formula  space group  case  method  remark  surface energy σ [J m⁻²]
TiNbMo5  Fmm2  (100) surface, 7.9 Å film  HISS  doubtful: it includes the strain energy of another functional's geometry  3.42
BaScIrO6  P312  (11-20) face, 10.6 Å film  SevenNet-l3i5 (machine-learned potential)  -  0.64
TlCdBr3  Pnma  (001) face, 22.8 Å film  SG4  doubtful: it includes the strain energy of another functional's geometry  0.05
LaNbO4  P2/c  (010) face, 11.3 Å film  HSE06 hybrid DFT  -  1.01